Relaxed structures from a DFT study of atomic Rh adsorbed on Rh(111) precovered with 6.0 P per nm²

They can include metastable forms and reference structures, such as a clean host or a free molecule. Learned potentials proposed many of the starting structures, and made any amorphous part.

A slab (P6Rh65), relaxed in rev-vdW-DF2 with the first 32 atoms held:
71
Lattice="10.7803 0 0 -5.3901 9.336 0 0 0 22.5" pbc="T T F"
Rh 0 1.556 6
Rh 2.695 1.556 6
Rh 5.39 1.556 6
Rh 8.085 1.556 6
Rh -1.347 3.89 6
Rh 1.347 3.89 6
Rh 4.043 3.89 6
Rh 6.738 3.89 6
Rh -2.695 6.224 6
Rh 0 6.224 6
Rh 2.695 6.224 6
Rh 5.39 6.224 6
Rh -4.043 8.558 6
Rh -1.348 8.558 6
Rh 1.348 8.558 6
Rh 4.043 8.558 6
Rh 1.347 0.778 8.2
Rh 4.043 0.778 8.2
Rh 6.738 0.778 8.2
Rh 9.433 0.778 8.2
Rh 0 3.112 8.2
Rh 2.695 3.112 8.2
Rh 5.39 3.112 8.2
Rh 8.085 3.112 8.2
Rh -1.347 5.446 8.2
Rh 1.347 5.446 8.2
Rh 4.043 5.446 8.2
Rh 6.738 5.446 8.2
Rh -2.695 7.78 8.2
Rh 0 7.78 8.2
Rh 2.695 7.78 8.2
Rh 5.39 7.78 8.2
Rh 2.705 4.662 10.344
Rh 4.045 7.005 10.342
Rh 0.002 0.002 10.359
Rh 2.697 0.01 10.368
Rh 5.38 -0.001 10.392
Rh 8.07 0.015 10.353
Rh -1.343 2.345 10.396
Rh 1.321 2.333 10.376
Rh 4.054 2.321 10.381
Rh 6.741 2.345 10.373
Rh 0.004 4.668 10.399
Rh 5.39 4.66 10.37
Rh 8.066 4.67 10.377
Rh -4.022 7.003 10.365
Rh -1.339 6.982 10.359
Rh 1.343 7.003 10.359
Rh -2.65 6.224 12.535
Rh 2.709 6.163 12.526
Rh 3.988 8.582 12.518
Rh 2.704 1.567 12.604
Rh 8.072 1.553 12.585
Rh 1.349 3.849 12.599
Rh -1.363 3.917 12.64
Rh 3.982 3.886 12.598
Rh 5.421 6.286 12.552
Rh -4.012 8.524 12.629
Rh -1.357 8.53 12.614
Rh 1.365 8.569 12.606
Rh 5.37 1.537 12.734
Rh -0.006 6.247 12.69
Rh -0.003 1.53 12.798
Rh 6.722 3.944 12.776
P 3.884 0.68 14.285
P 6.882 2.275 14.31
P 0.001 3.254 14.295
P 4.959 4.958 14.316
P 1.58 7.065 14.275
P 5.323 8.923 14.311
Rh 3.956 7.031 14.706

A slab (P6Rh65), relaxed in rev-vdW-DF2 with the first 32 atoms held:
71
Lattice="10.7803 0 0 -5.3901 9.336 0 0 0 22.5" pbc="T T F"
Rh 0 1.556 6
Rh 2.695 1.556 6
Rh 5.39 1.556 6
Rh 8.085 1.556 6
Rh -1.347 3.89 6
Rh 1.347 3.89 6
Rh 4.043 3.89 6
Rh 6.738 3.89 6
Rh -2.695 6.224 6
Rh 0 6.224 6
Rh 2.695 6.224 6
Rh 5.39 6.224 6
Rh -4.043 8.558 6
Rh -1.348 8.558 6
Rh 1.348 8.558 6
Rh 4.043 8.558 6
Rh 1.347 0.778 8.2
Rh 4.043 0.778 8.2
Rh 6.738 0.778 8.2
Rh 9.433 0.778 8.2
Rh 0 3.112 8.2
Rh 2.695 3.112 8.2
Rh 5.39 3.112 8.2
Rh 8.085 3.112 8.2
Rh -1.347 5.446 8.2
Rh 1.347 5.446 8.2
Rh 4.043 5.446 8.2
Rh 6.738 5.446 8.2
Rh -2.695 7.78 8.2
Rh 0 7.78 8.2
Rh 2.695 7.78 8.2
Rh 5.39 7.78 8.2
Rh 4.045 2.312 10.338
Rh 6.76 2.344 10.334
Rh 5.366 4.68 10.341
Rh 2.705 9.327 10.348
Rh 2.693 0.011 10.384
Rh -1.346 2.338 10.409
Rh 1.33 2.341 10.374
Rh 0.004 4.661 10.388
Rh 2.706 4.683 10.361
Rh 8.08 4.669 10.383
Rh -4.035 7 10.36
Rh -1.343 7.012 10.37
Rh 1.351 6.996 10.373
Rh 4.041 7.001 10.405
Rh -0.003 9.328 10.387
Rh 5.389 9.331 10.363
Rh 5.416 1.534 12.532
Rh 3.978 3.879 12.525
Rh -2.688 6.255 12.536
Rh 8.055 1.534 12.595
Rh 2.705 1.564 12.599
Rh 1.325 3.881 12.576
Rh 6.73 3.946 12.564
Rh -0.068 6.225 12.615
Rh 5.407 6.228 12.621
Rh -4.016 8.514 12.605
Rh 1.369 8.576 12.604
Rh 4.007 8.572 12.591
Rh 0.013 1.56 12.744
Rh -1.365 8.582 12.694
Rh -1.398 3.901 12.802
Rh 2.713 6.194 12.802
P 4.082 1.042 14.306
P 7.583 2.862 14.348
P 0.132 3.213 14.333
P 4.345 5.197 14.325
P 1.193 7.079 14.258
P 5.393 9.145 14.251
Rh 5.304 3.065 14.711

A slab (P6Rh64), relaxed in rev-vdW-DF2 with the first 32 atoms held:
70
Lattice="10.7803 0 0 -5.3901 9.336 0 0 0 22.5" pbc="T T F"
Rh 0 1.556 6
Rh 2.695 1.556 6
Rh 5.39 1.556 6
Rh 8.085 1.556 6
Rh -1.347 3.89 6
Rh 1.347 3.89 6
Rh 4.043 3.89 6
Rh 6.738 3.89 6
Rh -2.695 6.224 6
Rh 0 6.224 6
Rh 2.695 6.224 6
Rh 5.39 6.224 6
Rh -4.043 8.558 6
Rh -1.348 8.558 6
Rh 1.348 8.558 6
Rh 4.043 8.558 6
Rh 1.347 0.778 8.2
Rh 4.043 0.778 8.2
Rh 6.738 0.778 8.2
Rh 9.433 0.778 8.2
Rh 0 3.112 8.2
Rh 2.695 3.112 8.2
Rh 5.39 3.112 8.2
Rh 8.085 3.112 8.2
Rh -1.347 5.446 8.2
Rh 1.347 5.446 8.2
Rh 4.043 5.446 8.2
Rh 6.738 5.446 8.2
Rh -2.695 7.78 8.2
Rh 0 7.78 8.2
Rh 2.695 7.78 8.2
Rh 5.39 7.78 8.2
Rh -1.347 6.995 10.349
Rh 2.703 9.325 10.342
Rh 2.693 0.01 10.373
Rh 1.33 2.34 10.367
Rh 4.046 2.314 10.363
Rh 6.75 2.339 10.356
Rh 9.43 2.334 10.406
Rh 0.013 4.662 10.379
Rh 2.708 4.682 10.366
Rh 5.368 4.678 10.353
Rh 8.082 4.667 10.376
Rh -4.032 7.002 10.351
Rh 1.338 7.004 10.363
Rh 4.04 7.002 10.397
Rh -0.007 9.33 10.38
Rh 5.387 9.331 10.361
Rh -2.7 6.255 12.537
Rh 8.039 1.542 12.604
Rh 2.717 1.576 12.605
Rh 5.379 1.564 12.62
Rh 1.346 3.874 12.572
Rh 4.029 3.896 12.6
Rh 6.724 3.908 12.593
Rh -0.069 6.227 12.605
Rh 5.415 6.213 12.615
Rh -4.027 8.513 12.603
Rh -1.373 8.552 12.626
Rh 1.362 8.598 12.605
Rh 4.008 8.583 12.585
Rh 0.023 1.558 12.741
Rh 2.694 6.218 12.73
Rh -1.372 3.902 12.755
P 1.191 7.087 14.244
P 4.025 0.784 14.255
P 7.858 3.025 14.286
P 0.159 3.206 14.328
P 4.163 5.372 14.282
P 5.386 9.146 14.252
